S grain-boundary diffusion in the Σ = 11 (113)[1-10] symmetric tilt GB of FCC Au by RPBE (remark: the same calculation in r2SCAN missed its lab check) → energy of substitutional S above the most favourable S configuration there 0.05 eV, relative energy of the substitutional S–vacancy pair on Au sites, referenced to the most stable S state there 0.00 eV, interstitial or interstitialcy S defect energy, with the most stable S state there as zero 0.55 eV
sulfur-doped GaAlAs2 (P-4m2) with [S_As] = 1.4×10²¹ cm⁻³ (6.25% of that sublattice), ordered alloy, periodic array of neutral dopants, at the undoped r2SCAN lattice, no spin-orbit coupling by TASK on r2SCAN geometries (remark: not checked against measurements) → Ω_cell × rms electron–dopant matrix element Mkk′ for k and k′ 1.11 Å⁻¹ apart at 0.00 eV from the band edge 52 eV Å³
free pair of neutral osmium and mercury atoms, lowest electronic state found, spin-unrestricted by scalar-relativistic MP2 (remark: less sure, as one determinant describes the pair poorly; unlike r2SCAN's) → number of unpaired electrons (nα − nβ) at r = 2 Å 2
Ni2Al3 in No. 164, free-standing (11-20) slab, 0.2 nm thick,, 1 atomic layer by RPBE on rescaled r2SCAN geometries → DOS at EF 0.862 states/(eV atom)
amorphous In-Ga oxide (In:Ga = 2:1), O atom (bonded to 1 In and 2 Ga; 3.35 Å from the defect) at an O vacancy (charge 0; the missing O was bonded to 2 In and 1 Ga; nearest metals Ga at 1.7 Å, In at 1.9 Å, In at 2.4 Å, In at 3.0 Å and Ga at 3.1 Å) by r2SCAN (remark: not checked against measurements; a learned potential made the glass; with the core hole its sign may differ) → initial-state ΔBE(O 1s) vs. the O mean in the defect-free film 0.40 eV, initial-state O 1s core-level shift (CLS) from the same atom's binding energy in the pristine structure -0.25 eV
F-decorated Ge dangling bond with three Ge back-bonds near the nitrided GeO2/Ge(001) interface, 0.9 Å into the Ge from interface 2 by r2SCAN (remark: one site in one model; one charge is only metastable; a lower structure may be missing; the same calculation in HSE06 missed its lab check) → 0/-2 trap level above the germanium valence band edge 1.30 eV
amorphous 1:3:2 indium-gallium-zinc oxide, O atom (bonded to 3 Ga; 3.05 Å from the defect) at an O vacancy with one H 2.2 Å away (charge -1; as H on metal; the missing O was bonded to 3 Ga; the metals nearest to the vacant site are Ga at 1.6 Å, Ga at 1.6 Å, Ga at 2.5 Å, Ga at 3.2 Å and Ga at 3.3 Å) by r2SCAN (remark: not checked against measurements; a learned potential made the glass; metals trap two of the electrons, and in HSE06 such forms are almost never as stable as charge +1; without the cell's charged background, about 0.2 eV higher per unit of positive charge; with the core hole its sign may differ) → initial-state ΔBE(O 1s) vs. the O mean in the defect-free film 0.39 eV, initial-state O 1s core-level shift (CLS) from the same atom's binding energy in the pristine structure -0.34 eV
clean Ru(0001), C atom (bonded to H, 2 C and Ru; one of 5 alike) of intact adsorbed (benzene)(1,3-cyclohexadiene)ruthenium, coverage 0.99 per nm² by PBEsol ΔSCF on r2SCAN+rVV10 geometries (remark: not checked against measurements; partly dissociated, with a bond stretched by over 18%) → core-level C 1s binding-energy shift (relative to C bonded to H, 2 C and Ru in gaseous Ru(C6H6)(chd), a weighted mean over 10 such atoms, after adding the adsorbate-free surface's work function) -0.73 eV